Calculations on an In atom (neighbours O at 2.06, 2.16, 2.17 and 2.21 Å; H at 1.78 Å; nearest metal Zn at 3.09 Å; 1.78 Å from the defect) at interstitial H (charge -1; as H on metal; nearest metals In at 1.8 Å, In at 2.3 Å, Zn at 2.4 Å, Zn at 3.0 Å and Zn at 3.1 Å) in amorphous multicomponent oxide with In, Ga and Zn cations in a mole ratio of 2:1:1 with DFT (r2SCAN) (remark: not checked against measurements; a learned potential made the glass; usually not the lowest form at this charge; without the cell's charged background, about 0.2 eV higher per unit of positive charge; with the core hole its sign may differ) yield an initial-state In 1s binding-energy shift (relative to its element's mean in the defect-free film) of 0.12 eV and an initial-state In 1s binding-energy shift (relative to the same atom without the defect) of -0.32 eV.
With DFT (r2SCAN), we obtain for an In atom (bonded to 4 O and 2 H; to 5 O without the defect; 1.81 Å from the defect) at an O vacancy holding two H (charge 0; as two H on metals; the missing O was bonded to 3 In and 1 Zn; nearest metals In at 1.8 Å, Zn at 2.0 Å, In at 2.2 Å, In at 2.6 Å and Ga at 3.5 Å) in amorphous-phase InGaZnO4 (remark: not checked against measurements; a learned potential made the glass; includes a lasting rearrangement of the glass; with the core hole its sign may differ) an initial-state In 1s binding-energy shift (relative to its element's mean in the defect-free film) of 0.35 eV and an initial-state In 1s binding-energy shift (relative to the same atom without the defect) of 0.21 eV.
Calculations on an In atom (bonded to 6 O; 3.75 Å from the defect) at an O vacancy holding two H (charge +2; as one H on metal and a hydroxyl; the missing O was bonded to 2 In, 1 Ga and 1 Zn; nearest metals In at 2.1 Å, Zn at 2.2 Å, In at 2.2 Å, Ga at 2.4 Å and Ga at 3.7 Å) in amorphous multicomponent oxide with In, Ga and Zn cations in a mole ratio of 10:1:1 with DFT (r2SCAN) (remark: not checked against measurements; a learned potential made the glass; without the cell's charged background, about 0.2 eV higher per unit of positive charge; with the core hole its sign may differ) yield an initial-state In 1s binding-energy shift (relative to its element's mean in the defect-free film) of 0.23 eV and an initial-state In 1s binding-energy shift (relative to the same atom without the defect) of 0.13 eV.
With DFT (r2SCAN), we obtain for an In atom (bonded to 5 O; 3.63 Å from the defect) at an O vacancy holding two H (charge 0; as two H on metals; the missing O was bonded to 3 In and 1 Ga; nearest metals Ga at 1.9 Å, In at 2.2 Å, In at 2.3 Å, In at 2.5 Å and In at 3.4 Å) in amorphous indium gallium oxide with an atomic In:Ga ratio of 2:1 (remark: not checked against measurements; a learned potential made the glass; with the core hole its sign may differ) an initial-state In 1s binding-energy shift (relative to its element's mean in the defect-free film) of -0.26 eV and an initial-state In 1s binding-energy shift (relative to the same atom without the defect) of 0.09 eV.
Calculations on an In atom (bonded to 6 O; 3.46 Å from the defect) at interstitial H (charge -1; as a hydroxyl; nearest metals Zn at 2.6 Å, In at 2.7 Å, In at 2.8 Å, Zn at 2.9 Å and In at 3.1 Å) in amorphous indium zinc oxide with an atomic In:Zn ratio of 2:1 with DFT (r2SCAN) (remark: not checked against measurements; a learned potential made the glass; it may ionize in a larger cell; metals trap two of the electrons, and in HSE06 such forms are almost never as stable as charge +1; without the cell's charged background, about 0.2 eV higher per unit of positive charge; with the core hole its sign may differ) yield an initial-state In 1s binding-energy shift (relative to its element's mean in the defect-free film) of -0.28 eV and an initial-state In 1s binding-energy shift (relative to the same atom without the defect) of 0.17 eV.
Calculations on an In atom (bonded to 5 O; 2.98 Å from the defect) at interstitial H (charge +1; as a hydroxyl; nearest metals Zn at 2.4 Å, In at 2.5 Å, In at 2.7 Å, Ga at 3.0 Å and In at 3.0 Å) in amorphous multicomponent oxide with In, Ga and Zn cations in a mole ratio of 3:1:2 with DFT (r2SCAN) (remark: not checked against measurements; a learned potential made the glass; without the cell's charged background, about 0.2 eV higher per unit of positive charge; with the core hole its sign may differ) yield an initial-state In 1s binding-energy shift (relative to its element's mean in the defect-free film) of 0.45 eV and an initial-state In 1s binding-energy shift (relative to the same atom without the defect) of 0.09 eV.
With DFT (r2SCAN), we obtain for an In atom (bonded to 5 O; to 6 O without the defect; 3.88 Å from the defect) at an O vacancy (charge +2; the missing O was bonded to 4 In; nearest metals In at 2.1 Å, In at 2.2 Å, In at 2.3 Å, In at 2.7 Å and In at 3.5 Å) in amorphous In2O3 (remark: not checked against measurements; a learned potential made the glass; the structure isn't a minimum in HSE06; includes a lasting rearrangement of the glass; without the cell's charged background, about 0.2 eV higher per unit of positive charge; with the core hole its sign may differ) an initial-state In 1s binding-energy shift (relative to its element's mean in the defect-free film) of -0.11 eV and an initial-state In 1s binding-energy shift (relative to the same atom without the defect) of 0.00 eV.
With DFT (r2SCAN), we obtain for an In atom (bonded to 5 O and 2 H; to 5 O without the defect; 2.26 Å from the defect) at an O vacancy holding two H (charge 0; as two H on metals; the missing O was bonded to 3 In and 1 Ga; nearest metals Ga at 1.9 Å, In at 2.3 Å, In at 2.3 Å, In at 2.4 Å and In at 3.5 Å) in amorphous multicomponent oxide with In, Ga and Zn cations in a mole ratio of 5:1:3 (remark: not checked against measurements; a learned potential made the glass; with the core hole its sign may differ) an initial-state In 1s binding-energy shift (relative to its element's mean in the defect-free film) of 0.57 eV and an initial-state In 1s binding-energy shift (relative to the same atom without the defect) of 0.41 eV.
Calculations on an In atom (bonded to 5 O; to 4 O without the defect; 3.36 Å from the defect) at interstitial H (charge -1; as H on metal; nearest metals In at 1.8 Å, In at 2.6 Å, In at 3.2 Å, In at 3.4 Å and Ga at 3.4 Å) in amorphous multicomponent oxide with In, Ga and Zn cations in a mole ratio of 1:2:1 with DFT (r2SCAN) (remark: not checked against measurements; a learned potential made the glass; usually not the lowest form at this charge; without the cell's charged background, about 0.2 eV higher per unit of positive charge; with the core hole its sign may differ) yield an initial-state In 1s binding-energy shift (relative to its element's mean in the defect-free film) of 0.05 eV and an initial-state In 1s binding-energy shift (relative to the same atom without the defect) of -0.23 eV.
With DFT (r2SCAN), we obtain for an In atom (bonded to 6 O; 3.04 Å from the defect) at interstitial H (charge +1; as a hydroxyl; nearest metals In at 2.7 Å, In at 2.7 Å, In at 2.8 Å, In at 3.0 Å and In at 3.1 Å) in amorphous In-Ga-Zn oxide (In:Ga:Zn = 4:1:1) (remark: not checked against measurements; a learned potential made the glass; the structure isn't a minimum in HSE06; includes a lasting rearrangement of the glass; without the cell's charged background, about 0.2 eV higher per unit of positive charge; with the core hole its sign may differ) an initial-state In 1s binding-energy shift (relative to its element's mean in the defect-free film) of -0.10 eV and an initial-state In 1s binding-energy shift (relative to the same atom without the defect) of 0.24 eV.
Calculations on an In atom (bonded to 5 O and 1 H; to 5 O without the defect; 2.03 Å from the defect) at interstitial H (charge -1; as H on metal; nearest metals In at 1.9 Å, In at 2.0 Å, In at 2.8 Å, In at 3.1 Å and In at 3.4 Å) in amorphous In-Ga-Zn oxide (In:Ga:Zn = 2:2:1) with DFT (r2SCAN) (remark: not checked against measurements; a learned potential made the glass; usually not the lowest form at this charge; without the cell's charged background, about 0.2 eV higher per unit of positive charge; with the core hole its sign may differ) yield an initial-state In 1s binding-energy shift (relative to its element's mean in the defect-free film) of -0.10 eV and an initial-state In 1s binding-energy shift (relative to the same atom without the defect) of -0.06 eV.
With DFT (r2SCAN), we obtain for an In atom (bonded to 5 O; 3.21 Å from the defect) at interstitial H (charge -1; as H on metal; nearest metals Zn at 1.7 Å, In at 2.0 Å, Ga at 2.5 Å, Zn at 3.0 Å and In at 3.1 Å) in amorphous multicomponent oxide with In, Ga and Zn cations in a mole ratio of 4:2:3 (remark: not checked against measurements; a learned potential made the glass; usually not the lowest form at this charge; includes a lasting rearrangement of the glass; without the cell's charged background, about 0.2 eV higher per unit of positive charge; with the core hole its sign may differ) an initial-state In 1s binding-energy shift (relative to its element's mean in the defect-free film) of -0.08 eV and an initial-state In 1s binding-energy shift (relative to the same atom without the defect) of 0.02 eV.
With DFT (r2SCAN), we obtain for an In atom (bonded to 5 O; to 6 O without the defect; 2.37 Å from the defect) at an O vacancy holding one H (charge +1; as H on metal; the missing O was bonded to 3 In and 1 Ga; nearest metals Ga at 1.8 Å, In at 2.4 Å, In at 2.5 Å, In at 2.5 Å and Ga at 3.6 Å) in amorphous multicomponent oxide with In, Ga and Zn cations in a mole ratio of 2:1:2 (remark: not checked against measurements; a learned potential made the glass; without the cell's charged background, about 0.2 eV higher per unit of positive charge; with the core hole its sign may differ) an initial-state In 1s binding-energy shift (relative to its element's mean in the defect-free film) of -0.05 eV and an initial-state In 1s binding-energy shift (relative to the same atom without the defect) of 0.34 eV.
Calculations on an In atom (bonded to 6 O; 3.57 Å from the defect) at interstitial H (charge -1; as H on metal; nearest metals In at 1.9 Å, In at 2.0 Å, Ga at 3.0 Å, In at 3.1 Å and In at 3.4 Å) in amorphous indium gallium oxide with an atomic In:Ga ratio of 3:1 with DFT (r2SCAN) (remark: not checked against measurements; a learned potential made the glass; usually not the lowest form at this charge; includes a lasting rearrangement of the glass; without the cell's charged background, about 0.2 eV higher per unit of positive charge; with the core hole its sign may differ) yield an initial-state In 1s binding-energy shift (relative to its element's mean in the defect-free film) of -0.14 eV and an initial-state In 1s binding-energy shift (relative to the same atom without the defect) of 0.19 eV.
Calculations on an In atom (bonded to 5 O; to 6 O without the defect; 2.68 Å from the defect) at interstitial H (charge +1; as a hydroxyl; nearest metals Zn at 2.4 Å, Zn at 2.5 Å, Zn at 2.6 Å, In at 2.7 Å and Zn at 2.8 Å) in amorphous In-Zn oxide (In:Zn = 1:3) with DFT (r2SCAN) (remark: not checked against measurements; a learned potential made the glass; includes a lasting rearrangement of the glass; without the cell's charged background, about 0.2 eV higher per unit of positive charge; with the core hole its sign may differ) yield an initial-state In 1s binding-energy shift (relative to its element's mean in the defect-free film) of 0.09 eV and an initial-state In 1s binding-energy shift (relative to the same atom without the defect) of 0.30 eV.
Calculations on an In atom (bonded to 6 O; 3.68 Å from the defect) at an O vacancy holding one H (charge +1; as H on metal; the missing O was bonded to 1 In, 1 Ga and 2 Zn; nearest metals In at 2.0 Å, Zn at 2.3 Å, Zn at 2.4 Å, Ga at 2.7 Å and Zn at 3.5 Å) in amorphous multicomponent oxide with In, Ga and Zn cations in a mole ratio of 1:1:2 with DFT (r2SCAN) (remark: not checked against measurements; a learned potential made the glass; includes a lasting rearrangement of the glass; without the cell's charged background, about 0.2 eV higher per unit of positive charge; with the core hole its sign may differ) yield an initial-state In 1s binding-energy shift (relative to its element's mean in the defect-free film) of -0.15 eV and an initial-state In 1s binding-energy shift (relative to the same atom without the defect) of 0.09 eV.
Calculations on an In atom (bonded to 5 O; 3.69 Å from the defect) at an O vacancy holding one H (charge -1; as H on metal; the missing O was bonded to 2 In and 1 Zn; nearest metals Ga at 1.1 Å, Zn at 1.8 Å, Zn at 2.0 Å, In at 3.3 Å and Zn at 3.4 Å) in amorphous multicomponent oxide with In, Ga and Zn cations in a mole ratio of 3:1:1 with DFT (r2SCAN) (remark: not checked against measurements; a learned potential made the glass; it may ionize in a larger cell; metals trap two of the electrons, and in HSE06 such forms are almost never as stable as charge +1; without the cell's charged background, about 0.2 eV higher per unit of positive charge; with the core hole its sign may differ) yield an initial-state In 1s binding-energy shift (relative to its element's mean in the defect-free film) of 0.04 eV and an initial-state In 1s binding-energy shift (relative to the same atom without the defect) of -0.10 eV.
With DFT (r2SCAN), we obtain for an In atom (bonded to 5 O and 1 H; to 5 O without the defect; 1.97 Å from the defect) at an O vacancy holding one H (charge +1; as H on metal; the missing O was bonded to 2 In and 1 Ga; nearest metals Ga at 1.9 Å, In at 2.2 Å, In at 2.4 Å, Ga at 3.0 Å and Ga at 3.4 Å) in amorphous indium gallium oxide with an atomic In:Ga ratio of 1:2 (remark: not checked against measurements; a learned potential made the glass; without the cell's charged background, about 0.2 eV higher per unit of positive charge; with the core hole its sign may differ) an initial-state In 1s binding-energy shift (relative to its element's mean in the defect-free film) of 0.77 eV and an initial-state In 1s binding-energy shift (relative to the same atom without the defect) of 0.66 eV.
Calculations on an In atom (bonded to 6 O; 3.61 Å from the defect) at interstitial H (charge -1; as a hydroxyl; nearest metals Ga at 2.5 Å, Zn at 2.6 Å, Zn at 2.6 Å, In at 2.6 Å and Zn at 2.7 Å) in amorphous multicomponent oxide with In, Ga and Zn cations in a mole ratio of 1:1:4 with DFT (r2SCAN) (remark: not checked against measurements; a learned potential made the glass; it may ionize in a larger cell; metals trap two of the electrons, and in HSE06 such forms are almost never as stable as charge +1; without the cell's charged background, about 0.2 eV higher per unit of positive charge; with the core hole its sign may differ) yield an initial-state In 1s binding-energy shift (relative to its element's mean in the defect-free film) of 0.20 eV and an initial-state In 1s binding-energy shift (relative to the same atom without the defect) of 0.13 eV.
Calculations on an In atom (with a share of the trapped electrons; neighbours O at 2.10, 2.16, 2.22 and 2.31 Å; nearest metal In at 2.82 Å; 5.3 Å from the defect) at interstitial H (charge -1; as a hydroxyl; nearest metals In at 2.6 Å, In at 2.7 Å, In at 2.9 Å, In at 2.9 Å and Ga at 3.2 Å) in amorphous multicomponent oxide with In, Ga and Zn cations in a mole ratio of 3:2:1 with DFT (r2SCAN) (remark: not checked against measurements; a learned potential made the glass; it may ionize in a larger cell; metals trap two of the electrons, and in HSE06 such forms are almost never as stable as charge +1; without the cell's charged background, about 0.2 eV higher per unit of positive charge; with the core hole its sign may differ) yield an initial-state In 1s binding-energy shift (relative to its element's mean in the defect-free film) of -0.01 eV and an initial-state In 1s binding-energy shift (relative to the same atom without the defect) of -0.36 eV.